Simulation summary

r2SCAN+U gives V₂MgO₄ in I4₁/a a net moment of 0.00 μB/atom.
r²SCAN predicts that the (111) surface of Ba2CaIrO6 in Fm-3m (ending in half a plane of Ca over Ba) has a surface energy of 1.16 J/m2.
r2SCAN+rVV10 with HSE06 band edges predicts that a native indium interstitial in InBiTe₂ in R3m (remark: further charges may be stable; The perfect crystal gains by a distortion that a defect or a carrier set off in another calculation, so it is probably unstable at 0 K, and these numbers are for the undistorted form) has a transition level above valence band (+1/-1) of 0.08 eV and a transition level below conduction band (+1/-1) of 0.06 eV.
r2SCAN+rVV10 with HSE06 band edges predicts that an yttrium-site vacancy in AuYS₂ in R3̄m (defect formation energy minimized over growth conditions) (remark: further charges may be stable) has a formation energy with Fermi level at valence band top (charge -3) of 6.32 eV.
r²SCAN gives the (001) surface of Yb3Pd2Ga9 in Immm (ending in Yb over 2 Ga) an outer atoms move out from slab middle (Yb) of 0.04 Å.
r2SCAN+rVV10 predicts that the antiperovskite potassium auride oxide(100) surface (top layer half a plane of KAu, then K₂O) has an outer atoms move out from slab middle (K) of -0.04 Å and an outer atoms move out from slab middle (Au) of -0.20 Å.
r²SCAN gives a neutral oxygen-site vacancy in Ga₄Ca₃O₉ in Cmm2 (4d position, fractional coordinates 0.1, 0, 0.34, O-rich chemical potential) a unrelaxed formation energy of 5.03 eV and a change of net moment of 0.0 μB.
DD-RSH-CAM gives interstitial H in Ba(AsF6)2 in P1 a transition level above valence band (+1/-1) of 8.77 eV and a transition level below conduction band (+1/-1) of 4.30 eV.
r²SCAN predicts that the WTeO₆(011̄2) surface in R3̄ (top layer half a plane of O, then 2 O and WTe, from the bulk band edges) has an ionization energy of 8.68 eV.
HSE06 predicts that a native niobium interstitial in NbCuO₃ in C2/m (remark: further charges may be stable) has a transition level above valence band (+5/+4) of 0.30 eV, a transition level below conduction band (+5/+4) of 1.90 eV, a transition level above valence band (+4/+3) of 0.81 eV, a transition level below conduction band (+4/+3) of 1.39 eV, a transition level above valence band (+3/+2) of 1.13 eV and a transition level below conduction band (+3/+2) of 1.08 eV.
r²SCAN gives the (100) surface of BaZnF4 in Cmc21 (ending in BaZnF4 over BaZnF4, from the bulk band edges) an electron affinity of 1.08 eV.
r²SCAN gives the (10-10) surface of UPdGa in P-62m (ending in half a plane of Ga over Pd and, on the other side, ending in half a plane of Ga over UPdGa) a mean surface energy of 1.38 J/m² and a mean tensile surface stress averaged over directions of 0.7 N/m.
DD-RSH-CAM predicts that a sodium substitutional on barium in orthorhombic barium difluoride (remark: further charges may be stable) has a transition level above valence band (+1/0) of 1.92 eV, a transition level below conduction band (+1/0) of 10.62 eV, a transition level above valence band (0/-1) of 3.49 eV and a transition level below conduction band (0/-1) of 9.05 eV.
r²SCAN predicts that the Mo₁₅S₁₉(101̄1) surface in P6₃/m (top layer half a plane of S, then S, Mo, 2 S (out of 3 S), S, 2 S (out of 3 S), 2 Mo, 2 S, 2 Mo, S, MoS₂ (out of MoS₃) and 3 Mo and, on the other side, top layer S (out of MoS₃), then S (out of 3 S), Mo, S (out of 3 S), Mo, Mo, half a plane of S and 2 S) has a mean surface energy of 0.45 J/m² and a mean tensile surface stress averaged over directions of 0.0 N/m.
HSE06 predicts that a native oxygen interstitial in IGZO (ZnInGaO₄) in R3m has a zero phonon line (electron capture at charge +1) of 1.93 eV, a relaxation energy (electron capture at charge +1) of 1.41 eV, a mean phonon energy (electron capture at charge +1) of 99 meV, a lower bound on the Huang Rhys factor (electron capture at charge +1) of 14.3 and a classical barrier to nonradiative capture (electron capture at charge +1) of 0.05 eV.
r2SCAN with HSE06 band edges predicts that a gallium substitutional on germanium in silver metagermanate (Ag₂GeO₃) in P2₁2₁2₁ (at the chemical potentials of the host's decomposition phases) (remark: further charges may be stable) has a formation energy with Fermi level in mid gap of 0.88 eV.
r2SCAN with HSE06 band edges predicts that an antimony substitutional on tin in SnYF₇ in P2₁/c (remark: further charges may be stable) has a zero phonon line (hole capture at charge -1) of 5.14 eV, a relaxation energy (hole capture at charge -1) of 1.83 eV, a mean phonon energy (hole capture at charge -1) of 60 meV, a lower bound on the Huang Rhys factor (hole capture at charge -1) of 30.4, a classical barrier to nonradiative capture (hole capture at charge -1) of 1.49 eV and an emission peak if radiative (hole capture at charge -1) of 3.31 eV.
r2SCAN with HSE06 band edges gives a lithium substitutional on strontium in Ga₂Sr₃P₄ in C2/c (4e site at (0, 0.1, 0.25), most favorable growth conditions for the defect) a formation energy with Fermi level at valence band top (charge +1) of 0.77 eV and a formation energy with Fermi level at valence band top (charge -1) of 1.39 eV.
r2SCAN with HSE06 band edges predicts that an erbium substitutional on silver in AuAg₃SeS in I2₁3 (12b site (0.86, 0, 0.25)) (remark: further charges may be stable; 4f levels left out) has a transition level above valence band (+2/+1) of 0.98 eV, a transition level below conduction band (+2/+1) of 0.03 eV, a transition level above valence band (+1/0) of 1.00 eV and a transition level below conduction band (+1/0) of 0.01 eV.
r2SCAN with HSE06 band edges predicts that a gallium-site vacancy in Ga₃Os in P4₂/mnm (4c position, (x, y, z) = (0, 0.5, 0), growth chemical potentials minimizing the defect's E_form) has a formation energy with Fermi level at valence band top (charge -3) of 4.65 eV.
r²SCAN predicts that the phosphorus-vacancy pair (P_Si–V_O) in low quartz (silicon(IV) oxide) (remark: the host may rearrange around P_Si–v_O(+2)) has a binding energy (positive if they attract) (P_Si(+1) + v_O(+1) → P_Si–v_O(+2)) of 0.18 eV.
r²SCAN gives the Sn₂Ag₂YLa(101̄0) surface in P3m1 (top layer Y (out of LaY), then AgSn) a work function of 2.67 eV.
r²SCAN gives a neutral germanium-site vacancy in Fe₄Ge in I4/m (μ_Ge at the Ge-rich limit) (remark: ends as Fe on Ge's site beside a vacancy of Fe) a defect formation energy of 1.46 eV.
r2SCAN+rVV10 with HSE06 band edges predicts that interstitial Si in SiSe2 in P21/c has an emission width at 300 K (electron capture at charge +1) of 0.34 eV.
r²SCAN gives the ZrSc₄O(301) surface in C2/c (top layer ZrSc4O, then ZrSc4O) a surface energy of 1.42 J/m2.
r2SCAN with HSE06 band edges predicts that a magnesium substitutional on scandium in Sc₃YO₆ in P2₁/m (on the 2e position, fractional coordinates 0.45, 0.25, 0.33) has an emission width at 300 K (electron capture at charge 0) of 0.68 eV.
r2SCAN with HSE06 band edges gives a fluorine substitutional on sulfur in GaPSeS₃ in P1 (Wyckoff site 1a, (x, y, z) = (0.59, 0.66, 0.74), atomic chemical potentials minimizing the defect formation energy) a formation energy with Fermi level in mid gap of 1.24 eV.
r²SCAN gives the CoFe₃(001) surface in P4/mmm (top layer 2 Fe, then FeCo) a work function of 3.72 eV.
r²SCAN predicts that the (10-1) surface of Ba5B4O10F2 in C2/c (ending in Ba over O, from the bulk band edges) has an ionization energy of 4.85 eV.
RPA+ on r2SCAN's orbitals gives Clᵢ diffusion in corundum aluminum(III) oxide (q = +1) (remark: this method missed its lab check) a migration barrier (in all three dimensions) of 1.76 eV.
r²SCAN gives the Ga₅AuSc₃(112̄1) surface in P6̄2m (top layer 2 Ga, then 2 Sc and, on the other side, top layer AuGa, then Sc) a mean surface energy of 1.17 J/m² and a mean tensile surface stress averaged over directions of 2.0 N/m.
DD-RSH-CAM gives O vacancy in NaPbB5O9 in P21/c (site 4e at 0.43 0.63 0.73) (remark: further charges may be stable) a transition level above valence band (+2/0) of 4.89 eV and a transition level below conduction band (+2/0) of 2.96 eV.